{"formula": "orthorhombic Ta₂MoO₈", "sg": "Cmm2", "case": "+6.75% shear deformation between [010] and [001]", "xc": "r2SCAN", "remark": "doubtful: the cells may differ in a second way, such as a distortion that only some of them made, so their differences needn't come from the stated change", "hole effective mass m_h* harmonically averaged over directions [mₑ]": 2.333, "strain energy [meV per atom]": 10.39}
{"formula": "monoclinic Se₂S", "sg": "P2₁", "case": "(001) in-plane biaxial strain of -3.6%, no out-of-plane cell relaxation", "xc": "r2SCAN+D3(BJ)", "hole effective mass m_h* harmonically averaged over directions [mₑ]": 0.828, "strain energy [meV per atom]": 6.911, "average in-plane normal stress (+ tensile, − compressive) [GPa]": -1.183}
{"formula": "MgCd2ZnO4", "sg": "Pmm2", "xc": "MGGAC", "hole effective mass m_h* harmonically averaged over directions [mₑ]": 0.974}
{"formula": "orthorhombic Y₂ScNbO₇", "sg": "Cmcm", "xc": "r2SCAN", "hole effective mass m_h* harmonically averaged over directions [mₑ]": 2.577}
{"formula": "monoclinic C₁₂H₁₆CdN₂S₈", "sg": "C2/m", "case": "+0.8% (010) biaxial strain", "xc": "rVV10", "remark": "doubtful", "hole effective mass m_h* harmonically averaged over directions [mₑ]": 2.375}
{"formula": "tetragonal Li₂GeCl₄", "sg": "I4/mmm", "xc": "SCAN", "hole effective mass m_h* harmonically averaged over directions [mₑ]": 0.179}
{"formula": "orthorhombic Cd₄MgS₄Te", "sg": "Imm2", "xc": "WC", "remark": "doubtful", "hole effective mass m_h* harmonically averaged over directions [mₑ]": 0.552}
{"formula": "cubic Cs₃SO₄H", "sg": "P-43m", "xc": "r2SCAN+rVV10", "hole effective mass m_h* harmonically averaged over directions [mₑ]": 0.542}
{"formula": "tetragonal Al₂Ge₂O₇", "sg": "P4₃2₁2", "xc": "PBEsol", "remark": "doubtful", "hole effective mass m_h* harmonically averaged over directions [mₑ]": 1.833}
{"formula": "BaLiBi", "sg": "P63/mmc", "xc": "PBEsol+D3", "hole effective mass m_h* harmonically averaged over directions [mₑ]": 0.106}
{"formula": "monoclinic Tl₂BaPb₂Te₄", "sg": "C2/m", "xc": "HLE17", "hole effective mass m_h* harmonically averaged over directions [mₑ]": 0.567}
{"formula": "delafossite CuGaO₂", "xc": "PBEsol+D3", "remark": "doubtful", "hole effective mass m_h* harmonically averaged over directions [mₑ]": 0.992}
{"formula": "rhombohedral AgNCO", "sg": "R3m", "case": "constrained to the NaNCO lattice", "xc": "r2SCAN", "hole effective mass m_h* harmonically averaged over directions [mₑ]": 1.133}
{"formula": "moganite (SiO2)", "sg": "C2/c", "case": "+3% shear strain between [010] and [001]", "xc": "r2SCAN", "remark": "doubtful", "hole effective mass m_h* harmonically averaged over directions [mₑ]": 3.121}
{"formula": "rhombohedral LiCdSeH", "sg": "R-3m", "case": "constrained to the LiZnSeH lattice", "xc": "PBEsol", "hole effective mass m_h* harmonically averaged over directions [mₑ]": 0.559}
{"formula": "monoclinic Al₂Te₂S₃", "sg": "C2/m", "case": "constrained to the Ga₂Te₂S₃ lattice", "xc": "r2SCAN+rVV10", "hole effective mass m_h* harmonically averaged over directions [mₑ]": 0.251}
{"formula": "monoclinic CH₇P₇O₄", "sg": "Pc", "xc": "mTASK", "remark": "doubtful", "hole effective mass m_h* harmonically averaged over directions [mₑ]": 4.560}
{"formula": "triclinic AlGaV₂O₈", "sg": "P-1", "xc": "PBEsol", "remark": "doubtful", "hole effective mass m_h* harmonically averaged over directions [mₑ]": 1.589}
{"formula": "orthorhombic CBr₃F", "sg": "Pnma", "case": "under 6 GPa", "xc": "vdW-DF-cx", "hole effective mass m_h* harmonically averaged over directions [mₑ]": 1.539}
{"formula": "monoclinic C₂H₅N₃O₃", "sg": "Cc", "case": "under 4 GPa", "xc": "HISS", "remark": "doubtful", "hole effective mass m_h* harmonically averaged over directions [mₑ]": 3.526}
{"formula": "triclinic KAlSeS", "sg": "P1", "xc": "TM", "remark": "doubtful", "hole effective mass m_h* harmonically averaged over directions [mₑ]": 1.810}
{"formula": "orthorhombic CaLuCuS₃", "sg": "Cmcm", "xc": "PBEsol", "hole effective mass m_h* harmonically averaged over directions [mₑ]": 0.627}
{"formula": "orthorhombic ScHSSe", "sg": "Cmc2₁", "case": "+2% (010) biaxial strain", "xc": "HSE06+D3(BJ)", "remark": "doubtful", "hole effective mass m_h* harmonically averaged over directions [mₑ]": 0.532}
{"formula": "trigonal S", "sg": "P3₂21", "xc": "rev-vdW-DF2", "remark": "doubtful: it relaxed to a cell whose proportions differ from the given one's by over 8%", "hole effective mass m_h* harmonically averaged over directions [mₑ]": 1.553}
{"formula": "YLu2TaO7", "sg": "Cmcm", "case": "+2.25% biaxial strain in the (001) plane", "xc": "r2SCAN", "hole effective mass m_h* harmonically averaged over directions [mₑ]": 1.580, "strain energy [meV per atom]": 11.88, "average in-plane normal stress (+ tensile, − compressive) [GPa]": 6.785}
{"formula": "tetragonal GaAl₄P₅", "sg": "I-4m2", "xc": "PBEsol", "hole effective mass m_h* harmonically averaged over directions [mₑ]": 0.318, "VRH shear modulus G [GPa]": 47.08, "polycrystalline Young's modulus (Hill) [GPa]": 119.6, "C11 [GPa]": 158.5, "C12 [GPa]": 35.94}
{"formula": "C6I6", "sg": "P21/c", "case": "-1.5% biaxial strain in the (001) plane", "xc": "r2SCAN+D3(BJ)-ATM", "hole effective mass m_h* harmonically averaged over directions [mₑ]": 1.258, "strain energy [meV per atom]": 1.001, "average in-plane normal stress (+ tensile, − compressive) [GPa]": -0.444}
{"formula": "monoclinic C₂H₉N₄O₄Bi", "sg": "Cc", "xc": "rVV10", "hole effective mass m_h* harmonically averaged over directions [mₑ]": 2.939}
{"formula": "tetragonal La₂Hf₂O₅Se₂", "sg": "I4/mmm", "xc": "r2SCAN", "hole effective mass m_h* harmonically averaged over directions [mₑ]": 0.585}
{"formula": "PbCdF4", "sg": "C2/m", "case": "on the lattice of PbCuF4", "xc": "PBEsol", "hole effective mass m_h* harmonically averaged over directions [mₑ]": 3.773, "VRH shear modulus G [GPa]": 18.09, "polycrystalline Young's modulus (Hill) [GPa]": 49.01, "Poisson's ratio ν_H in the Hill approximation": 0.354, "isotropic aggregate V_P [km s⁻¹]": 3.336}
{"formula": "trigonal NiPtO₄", "sg": "P-3m1", "case": "uniaxial [0001] strain of -1%", "xc": "rVV10", "remark": "doubtful: the gap is so narrow that the bands may be inverted", "hole effective mass m_h* harmonically averaged over directions [mₑ]": 2.269}
{"formula": "triclinic C₁₀H₁₁NTe", "sg": "P-1", "case": "under 1 GPa", "xc": "r2SCAN+D3(BJ)", "hole effective mass m_h* harmonically averaged over directions [mₑ]": 2.418}